First-principles data

crystal; symmetry; system; method; remark; result
(Sc, V) co-doped monoclinic ZrO₂ (P21/c) with 3.12% Sc and 3.12% V on the cation sites; -; stress-free, Zr₃₀ScVO₆₄ SQS supercell, one configuration; r²SCAN+rVV10; -; "mean Bader net atomic charge on scandium 2.13 e; mean Bader net atomic charge on zirconium 2.68 e; mean Bader net atomic charge on vanadium 2.36 e; mean Bader net atomic charge on oxygen -1.33 e"
a regular Zn-O bond near the interface of amorphous HfO2 on amorphous InGaZn4O7; -; 0.2 Å into the amorphous HfO2 from interface 1, total charge 0, reaction: among the atoms of Zn-O + H2O, a step that breaks O-Hf and O-H and forms Ga-O, Zn-O, Zn-O, O-Hf and O-H; DFT-r2SCAN; "one path at one site in one model; the products have a lower arrangement; not checked against measurements"; total-energy change from initial to final state 0.53 eV
gas-phase reaction MgF → Mg + F; -; -; a collision-limit estimate on CCSD(T)//PBE0-D3(BJ); not checked against measurements; "upper-bound log10 k(p→∞) at 200 °C, with k in s⁻¹ -32.9; upper-bound log10 k(p→∞) at 300 °C, with k in s⁻¹ -24.6; upper-bound log10 k(p→∞) at 400 °C, with k in s⁻¹ -18.8"
substitutional Ge (Ru site, 0.2 Å deep) in Ru/Si-terminated RuSi(110) (CsCl prototype); -; -; rev-vdW-DF2; -; "h_Ge above the clean-surface top atomic plane 0.19 Å; Ge displacement from the ideal lattice site 0.39 Å; minimum Ge–Si interatomic distance 2.66 Å; minimum Ge–Ru interatomic distance 2.72 Å; net charge on germanium (Bader partitioning) 0.13 e; greatest distance moved by a host atom 0.28 Å"
Ti/NiSi(010) (single adatom, clean surface, Pnma setting with b shortest); -; with any surface reaction taken into account; r²SCAN+rVV10; "this method missed its lab check; may include a change of the surface itself; it reacts with the surface, and a lower structure may well be missing; the thin slab distorts; the surface is metastable, as it has a lower form"; energy required to remove the adatom from the surface to vacuum as a free atom 5.52 eV
AlHCp adsorbed on Al-terminated Al3Ti(110); -; -; rev-vdW-DF2; -; "net Bader charge of the adsorbate -0.72 e; adsorption-induced work function change at a coverage of one adsorbate per 1.4 nm² -0.36 eV; highest adsorbate normal-mode frequency (harmonic approximation) 3132 cm^-1"
substitutional F on the O site in amorphous In-Zn-O (In:Zn = 1:1); -; O site with Zn–O = 1.95 Å and In–O = 2.05, 2.11 Å before defect formation, E_F = E_CBM, chemical potentials from ½F₂ and ½O₂; DFT-r2SCAN; "a learned potential made the glass; not checked against measurements; one site in one model; in a larger cell the conduction band may take its electrons; the ion has left its site, so it's more like an interstitial near a neutral vacancy"; E_form, charge state -1 0.75 eV
surface reaction CH₂CH(CH)O_ads → CH₂CH(C)O_ads + H_ads on single-crystal Mo(111); -; -; rev-vdW-DF2; not checked against measurements; reaction energy E_rxn, non-interacting separate adsorbates -0.73 eV
InGaZnO₄ quenched into the amorphous state at 3 K ps⁻¹; -; "O atom (bonded to 1 In and 2 Ga; 3.57 Å from the defect) at an O vacancy holding one H (charge +1; as H on metal; the missing O was bonded to 1 In and 2 Ga; nearest metals Ga at 1.5 Å, Ga at 2.0 Å, In at 2.5 Å, In at 3.2 Å and Ga at 3.6 Å)"; DFT-r2SCAN; "not checked against measurements; a learned potential made the glass; includes a lasting rearrangement of the glass; without the cell's charged background, about 0.2 eV higher per unit of positive charge; with the core hole its sign may differ"; "initial-state O 1s core-level shift (CLS) from the mean O binding energy in the defect-free film 0.38 eV; initial-state O 1s core-level binding energy shift relative to the same atom in the defect-free structure 0.19 eV"
gaseous Cu(OH)2; -; name: dihydroxocopper; ωB97M-V//ωB97X-D3(BJ); -; ΔE_relax (anion, neutral geometry → anion geometry) -0.15 eV
4H-SiC; -; complex formed by phosphorus replacing silicon and oxygen at an interstitial site (P_Si–Oᵢ), polytype 4H, defect charge +1, local symmetry C1; PBEsol at r²SCAN's lattice; the defect has a further local mode, which wasn't calculated; "O–C bond length at the defect 1.393 Å; average distance between the defect P atom and 4 neighboring C atoms 1.801 Å"
the gas-phase reaction ZrCp2Cl2 + HF → ZrCp2FCl + HCl; -; -; transition-state theory on ωB97M(2)//PBE0-D3(BJ); "not checked against measurements; the barrier from the reactants' complex may be much higher"; "log10 of the pseudo-first-order rate constant in s⁻¹ at 100 Pa of co-reactant and 200 °C 0.1; log10 of the pseudo-first-order rate constant in s⁻¹ at 100 Pa of co-reactant and 300 °C 0.5; log10 of the pseudo-first-order rate constant in s⁻¹ at 100 Pa of co-reactant and 400 °C 0.7"
ionizing electron–RhF₂(OH) collision producing RhF₂ + OH⁺ + 2e in the gas phase; -; -; ωB97M-V//ωB97X-D3(BJ); not checked against measurements; E_th (thermochemical, 0 K) 14.79 eV
isolated Ir adatom at an Si-alloyed A-type step edge on Ir(111) (Si in alternate edge sites); -; -; transition-state theory on r²SCAN+rVV10; "this method missed its lab check on barriers; the added element's arrangement is assumed; the prefactor is assumed, and may be tenfold off"; "per-path rate constant for interlayer hopping down the step at 25 °C 1.4e+09 s⁻¹; per-path rate constant for interlayer hopping down the step at 100 °C 6.5e+09 s⁻¹; per-path rate constant for interlayer hopping down the step at 250 °C 3.8e+10 s⁻¹; per-path rate constant for interlayer hopping down the step at 400 °C 1e+11 s⁻¹"
YAG (Y₃Al₅O₁₂); Ia-3d, cubic; arsenic replacing oxygen (As_O); r²SCAN with HSE06 band edges; "an unsure finite-size correction; the host's gap may be too narrow; this method missed its lab check"; "(+/3+) defect level above the top of the valence band 2.97 eV; (+/3+) defect level below the bottom of the conduction band 3.28 eV"
aqueous conversion of [Cu(C4H5NO4)(H2O)]⁻ (T-shaped, singlet, ligand bound by 1 amine N and 1 carboxyl O) to [Cu(C4H6NO4)(OH)]⁻ (linear, singlet, ligand bound by 1 amine N, protonated at carboxyl O); -; "balanced by liquid water; ligand, in any protonation state: L-aspartate"; PBE0-D3(BJ)/SMD//B3LYP-D4 with no outer waters; not checked against measurements; standard free energy change ΔG° at 25 °C 0.1 kJ/mol
hexafluoroacetylacetone (enol) adsorbed on α-cristobalite SiO2(101) with 4.9 single silanols per nm²; -; molecularly adsorbed at 0.61 per nm²; ωB97M-V//r²SCAN+rVV10; the same calculation in r2SCAN+rVV10 missed its lab check; adsorption energy, defined as E(adsorbate/surface) − E(surface) − E(free adsorbate) -0.74 eV
gas-phase reaction RuI → Ru + I; -; -; PBE0-D3(BJ); "not checked against measurements; spin-orbit coupling is treated only roughly"; "bond dissociation enthalpy at 298 K 251.9 kJ/mol; reaction entropy at 298 K and 1 bar 98 J/(mol K)"
transition state for the gas-phase protolysis reaction WOCl₄ + HCOOH → WO(HCOO)Cl₃ + HCl; -; reaction path with spin multiplicity 1; ωB97X-D3(BJ); -; "imaginary-mode wavenumber (magnitude) 47 cm^-1; Hirshfeld charge of the first reactant fragment 0.06 e"
the gas-phase reaction AlF(OH)2 → AlF(OH) + OH; -; -; ωB97M(2)//PBE0-D3(BJ); not checked against measurements; bond dissociation enthalpy at 298 K 531.7 kJ/mol
isolated slab with 2 metal-atom layers built from bulk P21/c Hf₀.₅Zr₀.₅O₂ in the (111) orientation; -; alternating Hf and Zr planes, 4 O per surface per 49 Å² cell replaced by 2 F each; one-shot HSE06 on r²SCAN+rVV10 orbitals and geometries; "not checked against measurements; it may have no barrier to the lower form; only metastable"; "surface energy γ (mean of both faces, relative to the crystal and free HF and H2O at 0 K) -0.69 J/m²; E_rel w.r.t. bulk monoclinic P21/c, HF(g) and H₂O(g) at 0 K -523.8 meV per cation; E(products) − E(reactants) per O replaced by 2 F when the clean slab reacts with HF and liberates H₂O -1.495 eV; ionization potential change ΔI compared with the bare slab (bulk valence band top to vacuum level, both faces averaged) 2.81 eV"
beta-Ga2O3; C2/m; C on O's site, charge +3, spin 1/2, on the O site with 3 Ga at a mean 1.91 Å, about C1 symmetry, nucleus: Ga with 4 O at 1.79 to 1.94 Å, 2.67 Å from the atom with the most spin; r²SCAN on HSE06 geometries; this charge is never the stable one; "⁶⁹Ga quadrupole coupling constant 35.8 MHz; integrated spin magnetization in the atom's Voronoi volume 0.008 electrons"
adsorption system SiOC(CF₃)(CHC(CF₃)(O)) on ruthenium (0001); -; -; RPBE//rev-vdW-DF2; the same calculation in rev-vdW-DF2 missed its lab check; formation energy with respect to gaseous H₂O, CH₄, SiH₄, HF and H₂ 10.46 eV
3C-SiC (F-43m) with Sb on 0.926% of the Si sites (4.5×10²⁰ cm⁻³); -; periodic array of neutral dopants, at the undoped r2SCAN lattice, no spin-orbit coupling; DFT-r2SCAN; not checked against measurements; "VBM shift upon doping, with host-core alignment -0.018 eV; remaining spectral weight at the top of the valence band 99 %; percentage contribution of antimony to the valence band maximum (VBM) 0.3 %; conduction-band shift ΔE_c relative to the undoped crystal, aligned at the host cores -0.031 eV; retained spectral weight at the conduction band minimum (CBM) 100 %; projection of the CBM state onto Sb 3.0 %"
gas-phase reaction GeH2(NCMe) → GeH2 + MeCN; -; NCMe: acetonitrile; PBE0-D3(BJ); not checked against measurements; "bond dissociation enthalpy at 298 K 75.2 kJ/mol; reaction entropy at 298 K and 1 bar 114 J/(mol K)"
the gas-phase dissociative ionization e⁻ + AsOBr2 → AsBr2 + O⁺ + 2 e⁻; -; -; ωB97M-V//ωB97X-D3(BJ); not checked against measurements; E_th (thermochemical, 0 K) 17.04 eV
SiMe3(OMe) adsorbed on β-Si3N4(0001) with 6.0 NH2 and 6.0 NH per nm²; -; molecularly adsorbed at 0.67 per nm²; r²SCAN+rVV10; -; "energy cost of deforming the surface to its adsorbed geometry 0.02 eV; ΔE_def of the adsorbate 0.02 eV; interaction energy of the deformed adsorbate and surface -0.53 eV; E_ads,nl (nonlocal dispersion part of the adsorption energy) -0.30 eV"
anatase polymorph of TiO₂ with substitution of 1 Ti by Y and 1 O by Cl in every 16 formula units; -; Pm-symmetry configuration, lowest in energy of those found, stress σ = 0; r²SCAN+rVV10; not checked against measurements; "O contribution to the valence band maximum 0.92; Ti-projected weight of the conduction band edge 0.97"
few-layer WS₂ (N = 3) with AbA CaC AcA stacking order; -; atomic planes listed from the bottom, A/B/C for anions and a/b/c for cations; r²SCAN+rVV10; not checked against measurements; "ΔV (electrostatic potential averaged over atomic sites, layer 2 − layer 1, counted from the bottom) 60.3 mV; interlayer charge transfer (electrons moving from layer 1 up to layer 2) -1.74 ×10¹² cm⁻²; ΔV (electrostatic potential averaged over atomic sites, layer 3 − layer 2, counted from the bottom) -6.9 mV; interlayer charge transfer (electrons moving from layer 2 up to layer 3) 0.07 ×10¹² cm⁻²"
the reaction Mo(NH3)F3* → MoF3* + NH3* on Mo/N-terminated β-Mo2N(001); -; -; harmonic transition-state theory on rev-vdW-DF2; "this method missed its lab check on barriers; the program warned about an electronic state"; log10 of the reverse rate constant in s⁻¹ at 300 °C, per site at unit coverages 3.7
Si + Ni system (two neutral atoms in free space); -; spin-polarized (unrestricted), lowest state found; scalar-relativistic r²SCAN; -; "net number of unpaired electrons at 1.1 Å 2; net number of unpaired electrons at 1.2 Å 2; net number of unpaired electrons at 1.3 Å 2; net number of unpaired electrons at 1.4 Å 0.00; net number of unpaired electrons at 1.5 Å 0.00; net number of unpaired electrons at 1.6 Å 0.00"
2H-MoSe₂; -; indium replacing molybdenum (In_Mo); r²SCAN+rVV10 with HSE06 band edges; "such peaks were too low in GaN; this method missed its lab check on levels"; vertical emission energy for radiative electron capture by the 0 state 0.82 eV